Simulation summary

Formula; Space group; System; Method; Remark; Binding energy Eb (positive values indicate an attractive interaction) [eV]
hexagonal Ru; P63/mmc; Ti_Ru + O_i defect complex, 96-site supercell, pair separation 3.13 Å, 2 common host neighbors, O coordinated by 4 Ru; r2SCAN meta-GGA; "not checked against measurements; may not be converged with the k-mesh"; 0.022